Simulation summary

Calculations on Na4SiO4 (space group P-1) with r2SCAN meta-GGA yield a calculated energy band gap of 3.98 eV.